Simulation summary

According to r2SCAN, the Cl_i–C_Si center in Si-I (in the q = -1 charge state) (remark: such values missed their lab check; one k-point can split like atoms by about 0.3 eV; the frozen core may make Si's shifts 10 to 20% too large) has a mean initial-state Si 2p binding energy shift of 3 atoms at 2.1 Å from the defect centre, relative to the pristine crystal of -0.10 eV, a ΔE_B(Si 2p) w.r.t. perfect bulk (initial-state approx., 1 atom, 3.3 Å from defect center) of -0.08 eV, a ΔE_B(Si 2p) w.r.t. perfect bulk (initial-state approx., 1 atom, 3.7 Å from defect center) of -0.15 eV, a mean initial-state Si 2p binding energy shift of 2 atoms at 3.9 Å from the defect centre, relative to the pristine crystal of -0.58 eV, a ΔE_B(Si 2p) w.r.t. perfect bulk (initial-state approx., 1 atom, 4.0 Å from defect center) of -0.59 eV and a mean initial-state Si 2p binding energy shift of 3 atoms at 4.1 Å from the defect centre, relative to the pristine crystal of -0.32 eV.
According to r2SCAN, the point defect S_O in α-quartz SiO2 (#154) (in the q = +2 charge state) (remark: such values missed their lab check; metastable, as the same atoms form a lower defect; the frozen core may make Si's shifts 10 to 20% too large) has a mean initial-state Si 2p binding energy shift of 2 atoms at 2.0 Å from the defect centre, relative to the pristine crystal of 2.51 eV, a Si 2p binding energy shift from the defect-free crystal in the initial-state approximation, for one atom 3.6 Å from the defect centre (lower value of 2 site types at this distance) of 2.54 eV and an initial-state ΔE_B(Si 2p) w.r.t. perfect crystal (one atom at r = 3.6 Å from defect center, higher-valued of 2 site types at this r) of 2.65 eV.
At the r2SCAN level, the point defect Re_Si in zincblende SiGe (#216) (ordered alloy, charge state -1) (remark: such values missed their lab check; one k-point can split like atoms by about 0.3 eV; the frozen core may make Si's shifts 10 to 20% too large) shows a mean initial-state Si 2p binding energy shift of 12 atoms at 3.9 Å from the defect centre, relative to the pristine crystal of -0.33 eV.